Simulation summary

Calculations on the reaction Zr(CH3)2(Cp)* → Zr(CH3)2* + (Cp)* on Si-terminated ZrSi2(021) (axes c < a < b) with optB88-vdW//rev-vdW-DF2 (remark: the same calculation in rev-vdW-DF2 missed its lab check; only an estimate, as no saddle converged) yield a reaction barrier measured from the adsorbed reactant of 1.95 eV.
Calculations on IrCl(CO)3* → IrCl(CO)2* + CO* on NH/Ir(111) (NH precoverage = 5.8 nm⁻²) (1.03 nm² surface supercell) with optB88-vdW//rev-vdW-DF2 (remark: the same calculation in rev-vdW-DF2 missed its lab check on clean surfaces' barriers; a bond is so stretched that an adsorbate may be little more than its pieces; the layer rearranges into a higher form than its reference, and a lower one may exist) yield a reaction barrier measured from the adsorbed reactant of 0.36 eV.
With optB88-vdW//rev-vdW-DF2, we obtain for Cl loss from SiHCl3* to form SiHCl2* and Cl* on the Si-terminated (111) facet of C54-type TiSi2 already bearing 13.2 F adatoms per nm² (1.36 nm² surface supercell) (remark: the same calculation in rev-vdW-DF2 missed its lab check on clean surfaces' barriers; the surface itself rearranges; the layer rearranges into a lower form than its reference; counts from the reactant's rearranged layer; the search may have missed a lower arrangement of the layer; may include a further rebuilding of the surface; the layer is metastable; further bonds break past the saddle) a reaction barrier measured from the adsorbed reactant of 2.65 eV.
Calculations on the reaction SiH2Cl2* → SiH2Cl* + Cl* on Si-terminated PtSi(011) (axes b < a < c) precovered with 4.4 PF3 per nm² (1.58 nm² surface supercell) with r2SCAN+rVV10//rev-vdW-DF2 (remark: the same calculation in rev-vdW-DF2 missed its lab check on clean surfaces' barriers; the layer has a lower arrangement that the search missed; the surface itself rearranges; the layer rearranges into a higher form than its reference, and a lower one may exist; the search may have missed a lower arrangement of the layer) yield a reaction barrier measured from the adsorbed reactant of 0.74 eV, an apparent activation energy relative to the gas-phase reactant of 0.46 eV and a ΔE_a,app (covered − clean), with gas-phase reference states of 0.44 eV.